DFT results

a free-standing (100) film of 6 cation layers cut from non-polar orthorhombic (Pbcn) Hf0.5Zr0.5O2, indexed on a 4.9 × 5.7 × 5.2 Å cell, Hf and Zr in alternate planes, with 2 H2O taken up on each face per 30 Å² cell | HSE06 on r2SCAN+rVV10 geometries (remark: not checked against measurements; sensitive to the arrangement of H; the k-mesh can miss a band edge) | IP (average of both sides): 8.31 eV | E_vac − E_CBM averaged over both faces: 1.88 eV | theoretical bandgap energy (counting any surface states): 6.43 eV
freestanding (111)-oriented HfO2 thin film 6 cation layers thick, cut from the ferroelectric orthorhombic Pca2_1 phase, [001] polar axis, 1×2 in-plane cell, 2 OH⁻ per 90 Å² cell bound to the positive side, each balanced by one H⁺ bound to the negative side | one-shot HSE06 on r2SCAN+rVV10 orbitals and geometries (remark: this method missed its lab check; sensitive to the arrangement of H; the k-mesh can miss a band edge) | ionisation energy from the bulk band edge (polarisation's positive face): 7.62 eV | depth of the bulk valence band maximum below the vacuum level of the negative polar face: 7.25 eV
freestanding (001)-oriented ZrO2 thin film 6 cation layers thick, cut from the ferroelectric orthorhombic Pca2_1 phase, polarization along c, 1 OH⁻ adsorbed on the positive surface and 1 H⁺ on the negative surface per 27 Å² cell | one-shot HSE06 on r2SCAN+rVV10 orbitals and geometries (remark: this method missed its lab check; sensitive to the arrangement of H; the k-mesh can miss a band edge) | ionisation energy from the bulk band edge (polarisation's positive face): 7.52 eV | depth of the bulk valence band maximum below the vacuum level of the negative polar face: 7.55 eV